According to HSE06 ΔSCF on r2SCAN geometries, a Si atom occupying a N lattice site in AlN (aluminum nitride) (charge -1, atom: N with 4 Al at 1.85 to 1.90 Å, 3.2 Å from the defect) (remark: such values missed their lab check) has a core-level N 1s binding-energy shift (relative to the perfect crystal) of -0.73 eV.

At the transition-state theory on PBEsol with r2SCAN+rVV10's prefactor level, Ru/Mo(110), single adatom at a close-packed step (remark: the same calculation in r2SCAN+rVV10 missed its lab check on barriers; the prefactor is assumed, and may be tenfold off) shows a rate per path of descending the step by exchange (25 °C) of 0.00015 s⁻¹, a rate per path of descending the step by exchange (100 °C) of 0.26 s⁻¹, a rate per path of descending the step by exchange (250 °C) of 1300 s⁻¹ and a rate per path of descending the step by exchange (400 °C) of 140000 s⁻¹.

According to DFT (PBEsol), Ge2 Rh2 Y1 (space group I4/mmm) (structure optimized with r2SCAN) has a product ρλ of resistivity and mean free path (constant mean free path, along a) of 19.7 ×10⁻¹⁶ Ω m², a product ρλ of resistivity and mean free path (constant mean free path, along c) of 11.3 ×10⁻¹⁶ Ω m² and a product ρλ of resistivity and mean free path (constant mean free path, from the conductivity's mean over directions) of 15.8 ×10⁻¹⁶ Ω m².

At the LDA on r2SCAN+rVV10 geometries level, the 180° domain wall on the (314̄0) plane in wurtzite SiC (IDB* with kinks 3.5 u.c. apart, migration step = shift of the existing kinks, +4% biaxial strain ⊥ c) (remark: not checked against measurements) shows a wall energy of 436.2 mJ/m² and a barrier for the whole wall to move one step of 224.3 mJ/m².

At the HSE06 on r2SCAN geometries level, a Ga atom (bonded to 4 O at 1.83 to 1.86 Å) in amorphous Ga-Zn oxide (Ga:Zn = 1:1) (defect-free, quenched sample 2) (remark: such values missed their lab check; a learned potential made the glass; the sign means little, as η is near 1) shows a quadrupole coupling C_Q of ⁷¹Ga of -12.9 MHz.

According to DFT (PBEsol), a single Ru adatom on bare β-Si3N4(0001) (remark: the same calculation in r2SCAN+rVV10 missed its lab check on barriers; assumes that the spin changes freely along the path; the surface is metastable, as it has a lower form) has a hopping diffusion barrier in the easiest direction of 2.361 eV.

At the optB88-vdW//rev-vdW-DF2 level, the bond scission of adsorbed CH₃O that gives CH₃* and O* on copper (111) (remark: not checked against measurements) shows a reaction energy (each species adsorbed separately) of 0.66 eV.

At the rev-vdW-DF2 level, the reaction BH2OC(CH3)(CHC(CH3)(O))* → BHOC(CH3)(CHC(CH3)(O))* + H* on Ni(111) (remark: this method missed its lab check) shows an activation barrier from the adsorbed reactant of 0.05 eV and an energy of the transition state relative to the gas-phase reactant of -1.40 eV.

According to HSE06 on r2SCAN+rVV10 geometries, a free-standing (011) film of 7 cation layers cut from monoclinic (P21/c) Hf0.5Zr0.5O2 (Hf and Zr in alternate planes, bare) (remark: this method missed its lab check; the k-mesh can miss a band edge) has an ionisation energy (from the bulk band edge, face with the higher vacuum level) of 7.40 eV and an ionisation energy (from the bulk band edge, face with the lower vacuum level) of 6.97 eV.

According to DFT (r2SCAN), interstitial Mo in amorphous Ti₃₅Al₁₅N₅₀ (relaxed from the largest voids, site-averaged) (remark: this method missed its lab check; a learned potential made the glass; the electronic state varies in some hops; single hops understate the barrier to diffusion) has a barrier of the easiest single hop of 2.02 eV and a solution energy at the easiest hop's saddle (against bulk Mo) of 3.44 eV.

At the r2SCAN+rVV10 level, a free-standing (111) film of 5 cation layers cut from cubic P-43m HfO2 (with 4 H2O taken up on each face per 44 Å² cell) (remark: not checked against measurements; the film left that phase as it relaxed, and what it became depends on the search; some molecules are loosely bound and turn easily; sensitive to the arrangement of H) shows a mean bond length in cation layer 1 (counted from the face with the higher vacuum level) of 2.104 Å, a mean bond length in cation layer 2 (counted from the face with the higher vacuum level) of 2.098 Å, a mean bond length in cation layer 3 (counted from the face with the higher vacuum level) of 2.102 Å, a mean bond length in cation layer 4 (counted from the face with the higher vacuum level) of 2.103 Å and a mean bond length in cation layer 5 (counted from the face with the higher vacuum level) of 2.111 Å.

At the LAK on r2SCAN geometries level, an O atom (bonded to 3 In and 1 Ga; 2.88 Å from the defect) at an O vacancy holding one H (charge +1; as H on metal; the missing O was bonded to 3 In; nearest metals In at 2.0 Å, In at 2.1 Å, In at 2.5 Å, Ga at 3.2 Å and In at 3.5 Å) in amorphous In-Ga-O with In:Ga = 1:1 (remark: such values missed their lab check; a learned potential made the glass) shows a quadrupole coupling C_Q of ¹⁷O of 1.87 MHz.

According to B2GP-PLYP-D3(BJ)//ωB97X-D3(BJ), the gas-phase dissociation SiMe3(O2CH) → SiMe2(O2CH) + CH3 (remark: not checked against measurements) has a bond dissociation energy at 0 K of 3.91 eV.

According to DFT (r2SCAN), a Ga atom (bonded to 5 O; to 6 O without the defect; 3.98 Å from the defect) at an O vacancy holding two H (charge 0; as two H on metals; the missing O was bonded to 3 Ga; nearest metals Ga at 1.8 Å, Ga at 2.0 Å, Ga at 2.4 Å, Ga at 2.8 Å and Zn at 3.2 Å) in amorphous multicomponent oxide with In, Ga and Zn cations in a mole ratio of 1:4:1 (remark: such values missed their lab check; a learned potential made the glass) has a quadrupole coupling C_Q of ⁷¹Ga of 14.2 MHz and a field-gradient asymmetry η of 0.58.

According to LC-ωPBE-D3(BJ)/SMD//B3LYP-D4 with no outer waters and a literature proton hydration energy, the aqueous equilibrium [Hg(NH3)(H2O)5]²⁺ ⇌ [Hg(NH3)(OH)(H2O)2]⁺ + 2 H2O + H⁺ (remark: the same calculation in ωB97M-V/SMD missed its lab check; the method's mean absolute error on like measurements is 4.1 log units) has a pKa at 25 °C of -3.6.

At the r2SCAN-D4//ωB97X-D3(BJ) level, the gas-phase dissociative electron attachment e⁻ + InMeF → InF + CH3⁻ (remark: not checked against measurements) shows a thermochemical threshold energy at 0 K of 0.63 eV.

At the PBE0-D3(BJ)//ωB97X-D3(BJ) level, gas-phase YHCl₂ fragmenting into YHCl and atomic chlorine (remark: not checked against measurements) shows a bond dissociation energy at 0 K of 5.29 eV.

At the r2SCAN+rVV10//rev-vdW-DF2 level, the elementary step SiBrCl* + * → SiBr* + Cl* on NbSi₂(101̄2) with Si termination (remark: not checked against measurements) shows a reaction energy (each species adsorbed separately) of -1.00 eV.

According to ωB97M-V/C-PCM//B3LYP-D4, Si–O bond cleavage in SiF₃-OSi(OSiH₃)₃ (a cluster model of SiO₂) by HF₂⁻ in aqueous solution (associative pathway, 3 additional explicit waters, etchant concentration 1 mol/L) (remark: this method missed its lab check; the change with temperature is unreliable; rough, as its top isn't a saddle) has a log10 of the Eyring rate per bond in s⁻¹ (80 °C, 1 mol/L of etchant) of 6.6.

According to HSE06 on r2SCAN+rVV10 geometries, antipolar orthorhombic (Pbca) ZrO2 with Ge on 12.5% of the cation sites, with the dopants filling adjacent cation planes in turn, normal to the polar phase's a axis (σ = 0, Zr₂₈Ge₄O₆₄ supercell) (remark: not checked against measurements) has a computed band gap (counting any defect levels) of 4.67 eV.

At the DFT (PBEsol) level, rutile TiO2 with 1 Si for Ti in 8 formula units ((110) film clamped to the lattice of SnO2, space group P1, the ideal rutile cell's axes a ≤ b, single domain at 0 K and fixed strain) (remark: the same calculation in r2SCAN+rVV10 missed its lab check; for one orientation of the dopants; the cell is polar, so this may be a frozen ferroelectric's response; undoped rutile TiO2 comes out much too soft) shows a mean static permittivity of 41.8, a static permittivity normal to the film of 35.7, a static permittivity along a of 41.8, a static permittivity along b of 39.3 and a static permittivity along c of 44.3.

At the rev-vdW-DF2 level, C2 adsorbed on Ir(111) shows a net Bader charge on the adsorbate of -0.72 e, a work function change on adsorption (one adsorbate per 1.03 nm²) of -0.01 eV and a highest harmonic wavenumber of the adsorbate of 1187 cm-1.

According to rev-vdW-DF2, an ordered monolayer of the carboxylic acid C19H38O2 (R-COOH → RCOO* + H*, R = octadecyl, H* on a surface anion) on uncoated Cu₂O(111) substrate (coverage 3.23 molecules nm⁻², 1 per surface cell) (remark: this kind of calculation missed its lab check; such tilts were far too large; a non-stoichiometric surface may be more stable; protons moved, so the layer isn't quite the equation's product; includes a rearrangement of the surface) has a tilt of the tails from the surface normal of 52 degrees.

According to DFT (PBEsol), polar orthorhombic (Pca21) HfO2 with Y on 6.25% of the cation sites and compensating vacancies on 1.56% of the O sites, with the dopants filling adjacent cation planes in turn, normal to the polar phase's c axis (stress-free, Hf30Y2O63 cell) (remark: not checked against measurements) has a lattice constant a of 5.236 Å, a lattice constant b of 5.035 Å and a lattice constant c of 5.067 Å.

At the r2SCAN+rVV10 level, a C atom (bonded to H, 2 C and Co; one of 5 alike) of gaseous dicarbonyl(cyclopentadienyl)cobalt (CoCp(CO)2) (in the isolated-molecule limit) shows a bond length C-H of 1.08 Å, a shortest bond length C-C of 1.40 Å, a longest bond length C-C of 1.44 Å and a bond length C-Co of 2.09 Å.

At the ωB97X-D3(BJ) level, gaseous LuMe3⁻ (doublet, anion of: trimethyllutetium) shows a zero-point energy of 2.685 eV.

At the r2SCAN on HSE06 geometries level, the complex formed by a substitutional Au atom and a F interstitial in Si (silicon) (charge 0, spin 1, about Cs symmetry, nucleus: Si with 4 Si at 2.36 Å, 3.71 Å from the atom with the most spin, mean of 4 alike) (remark: the ground state is unsure) shows a net spin on the atom (in its Voronoi cell) of 0.023 electrons.

At the r2SCAN+rVV10 level, wurtzite GaN with La on 4.17% of the cation sites (stress-free, one quasi-random Ga46La2N48 cell, uniform polarization reversal through the layered hexagonal structure) shows a volume per cation site (at the transition state) of 22.99 Å³, a c/a ratio (at the transition state) of 1.426 and a computed band gap (at the transition state) of 1.73 eV.

According to DFT (r2SCAN), an O atom (bonded to 1 In and 2 Zn; 3.96 Å from the defect) at an O vacancy (charge +2; the missing O was bonded to 2 In, 1 Ga and 1 Zn; nearest metals Zn at 2.2 Å, Ga at 2.4 Å, In at 2.4 Å, In at 2.6 Å and Zn at 3.5 Å) in amorphous In-Ga-Zn oxide (In:Ga:Zn = 2:1:1) (remark: not checked against measurements; a learned potential made the glass; without the cell's charged background, about 0.2 eV higher per unit of positive charge; with the core hole its sign may differ) has an initial-state O 1s binding-energy shift (relative to its element's mean in the defect-free film) of 0.12 eV and an initial-state O 1s binding-energy shift (relative to the same atom without the defect) of 0.05 eV.

According to scalar-relativistic r2SCAN, an isolated pair of neutral He and Zr atoms (lowest electronic state found, spin-unrestricted) has a net number of unpaired spins (0.7 Å apart) of 2, a net number of unpaired spins (0.8 Å apart) of 2, a net number of unpaired spins (0.9 Å apart) of 2, a net number of unpaired spins (1 Å apart) of 2, a net number of unpaired spins (1.1 Å apart) of 4 and a net number of unpaired spins (1.2 Å apart) of 4.

According to harmonic transition-state theory on rev-vdW-DF2, the reaction CH3* → CH2* + H* on Ru/Si-terminated CsCl-type RuSi(110) (remark: this method missed its lab check on barriers) has a log10 of the forward rate constant in s⁻¹ (200 °C) of 5.7, a log10 of the forward rate constant in s⁻¹ (300 °C) of 6.7, a log10 of the forward rate constant in s⁻¹ (400 °C) of 7.5 and a log10 of the backward rate constant in s⁻¹ (300 °C, per site at unit coverages) of 10.1.

According to rev-vdW-DF2//r2SCAN+rVV10, XeF₂ adsorbate on a substrate-free WSe₂ monolayer (associative (non-dissociative) adsorption at 0.66 nm⁻²) (remark: not checked against measurements) has an adsorption energy (negative if bound) of -0.23 eV.